Calculated properties

Crystal & Symmetry & System & measured & Functional & Remark & Result \\
\hline
(11-20) WC-type NbN surface & - & 7.3 Å thick film & - & DFT-LDA & - & density of states N(E) averaged over approximately E$_F$ ± 0.2 eV 0.545 states/eV per atom \\
A15 Mo$_3$Si & - & tungsten replacing molybdenum (W$_{Mo}$), 16.7% W-doped & - & DFT (PBEsol) & - & unit cell dimension a 4.865 Å; mean distance between the dopant and its 14 nearest neighbours 2.826 Å; per-atom volume change ΔV/V$_0$ 0.416 % \\
TiVSiGe & Pmm2 & tantalum replacing titanium (Ta$_{Ti}$) (next to 4 Ge, 2 Si and 6 Ti), 1/8 substitution & - & r2SCAN meta-GGA & - & ΔE$_{sub}$ 0.61 eV \\
SiC$_3$ & R3m & nitrogen replacing carbon (N$_{C}$) (next to 3 C and 1 Si), -0.75% biaxial strain in the (0001) plane (cubic {111}), 1 in 21 substituted & - & revPBE & - & cell spin magnetic moment 1 μB; maximum local spin moment 0.253 μB \\
H2CdO2 & P-3m1 & neutral Li interstitial, 30-atom cell & - & r²SCAN+D3(BJ) & - & maximum host-atom displacement 0.760 Å \\
(001) ReSTe surface & F-43m & 15.1 Å thick film & - & HSE06 hybrid DFT & - & calculated bandgap energy 0.00 eV \\
BiSbSeTe$_2$ & P2$_1$/m & - & - & PBE+D3(BJ) & - & volume 30.6 A^3/atom \\
(110) B1 AlN surface & - & 10.1 Å thick film & AlN (P63mc): ionisation energy = 9.5 eV (air-exposed epitaxial film, unchanged after sputter and anneal, synchrotron ARUPS) & DFT (PBE) & - & valence band maximum below the vacuum level 4.56 eV \\
α-LaC$_2$ & - & - & a = 3.94, c = 6.572 Å (body-centred tetragonal), density = 5.29 g/cm³ (tetragonal, 298 K) & r2SCAN meta-GGA & - & unit cell dimension a 3.951 Å; length of lattice vector c 6.570 Å; crystallographic density D$_x$ 5.276 g/cm^3; average nearest-neighbor distance ⟨d$_{NN}$⟩ 1.740 Å; shortest nearest-neighbor distance 1.290 Å \\
LiAlPI & R3m & - & - & r2SCAN meta-GGA & doubtful: the average over energy may be far from the value at the Fermi level itself, and can even change the other way & density of states N(E) averaged over approximately E$_F$ ± 0.4 eV 0.124 states/eV per atom \\
(11-20) InGaPAs surface & R3m & 8.1 Å thick film & - & HSE06 hybrid DFT & - & calculated bandgap energy 1.83 eV \\
P2-NaCoO$_2$ & - & zinc replacing cobalt (Zn$_{Co}$), 1/8 substitution & - & AM05 & - & maximum local spin moment 0.244 μB \\
Co$_2$Cu & C2/m & - & - & DFT (PBEsol) & - & net spin moment 1.07 μ_B/atom \\
(001) TiNiGe surface & Pnma & 14.1 Å thick film & - & DFT (PBEsol) & - & surface energy 2.64 J m⁻² \\
HfZrTi2O8 & Cm & - & - & MACE-MPA-0+D3(BJ) (machine-learned potential) & - & formation energy referenced to the C2/m phases of ZrTiO$_4$ and HfTiO$_4$ -0.178 meV atom⁻¹ \\
Ge$_5$Si$_{11}$ & Pm & - & - & DFT (PBE) & - & calculated widest DOS gap near the Fermi level E$_F$ 0.486 eV; calculated gap between the highest occupied and lowest unoccupied levels 0.486 eV \\
HfZr$_3$Ga$_2$ & Fmm2 & - & - & DFT-LDA & - & calculated bandgap energy 0.00 eV \\
(110) OsRhAl$_2$ surface & Fm-3m & 12.7 Å thick film & - & DFT (PBE) & - & electron work function 4.85 eV \\
Ge$_3$Si$_2$C & P3m1 & neutral antisite carbon on the silicon sublattice (C$_{Si}$) (site 1 of 2), 24-atom simulation cell, with respect to the elemental phases & - & r2SCAN meta-GGA & - & E$_f$ 1.18 eV \\
(100) Cd$_2$SeTe surface & P4/nmm & 6.3 Å thick film & - & r2SCAN meta-GGA & - & surface energy 0.55 J m⁻² \\
Mg3Au & - & (0001) film, about 13 Å thick, with In for the outermost Mg & - & DFT (PBE) & - & density of states N(E) averaged over approximately E$_F$ ± 0.2 eV 0.517 states/eV per atom \\
(100) Ni$_3$Fe surface & Pmmn & 6.0 Å thick film & - & DFT (PBEsol) & - & density of states N(E) averaged over approximately E$_F$ ± 0.2 eV 1.182 states/eV per atom; spin polarization near the Fermi level -70.03 %; maximum local spin moment 2.874 μB \\
rock-salt TiN & Fm-3m & (001) surface, 12.8 Å film & - & DFT (PBE) & - & average nearest-neighbor distance ⟨d$_{NN}$⟩ 2.076 Å; film thickness t from the outermost nuclear positions 10.74 Å; shortest nearest-neighbor distance 1.986 Å \\
RuCo3Si4 & R3 & neutral Co-on-Ru antisite, 32-atom cell & - & DFT (PBEsol) & - & cell spin magnetic moment 2.018 μB; maximum local spin moment 0.305 μB \\
(110) AuGaAl surface & P4mm & 12.9 Å thick film & - & r2SCAN meta-GGA & doubtful: it includes the strain energy of another functional's geometry & surface energy 0.73 J m⁻² \\
(100) MnP-type IrSi surface & Pnma & 8.3 Å thick film & - & PET-OMAD-S (machine-learned potential) & - & surface energy 2.77 J m⁻² \\
GeBiSbTe4 & R3m, rhombohedral & - & - & rev-vdW-DF2 & - & volume 31.8 A^3/atom \\
tetragonal YOCl & P4/nmm & - & a = 3.89, c = 6.59 Å (PbFCl type) & DFT (PBE) & - & unit cell dimension a 3.909 Å; length of lattice vector c 6.757 Å \\
La4CuNiO8 & Cmmm & - & - & r2SCAN meta-GGA & doubtful: it includes the strain energy of another functional's geometry & E$_{form}$ -2.94 eV per atom \\
FeCoNi2B2 & Fmm2 & - & - & MACE-MPA-0 (machine-learned potential) & - & softest optical mode frequency at q = 0 (negative if unstable) 113.1 cm^-1 \\
Na2LiN3O6 & Imm2 & (010) surface, 15.4 Å film & - & DFT (PBEsol) & - & calculated bandgap energy 2.14 eV \\
Y5Ir3 & P4/ncc & - & - & r2SCAN meta-GGA & - & E$_{form}$ -0.88 eV per atom \\